DFT results

2×1-reconstructed Si0.5Ge0.5(100) with one H on each dimer atom, modified by H-to-Cl replacement at 0.8 per nm², recoil ejection of Cl from the surface, 4.978 eV primary knock-on atom Cl in the topmost position, 1 Cl–Si bond to the slab, directed along the normal toward vacuum, 1.22 nm² cell, 0 K, one simulation
functional: r2SCAN molecular dynamics
magnetic moment from the spin density inside the Cl's atomic spheres at a simulation time of 10.2 fs: 0.00 Bohr magnetons
magnetic moment from the spin density inside the Cl's atomic spheres at a simulation time of 22.52 fs: 0.00 Bohr magnetons
magnetic moment from the spin density inside the Cl's atomic spheres at a simulation time of 35.72 fs: 0.00 Bohr magnetons
magnetic moment from the spin density inside the Cl's atomic spheres at a simulation time of 53.32 fs: 0.30 Bohr magnetons
magnetic moment from the spin density inside the Cl's atomic spheres at a simulation time of 77.52 fs: 0.43 Bohr magnetons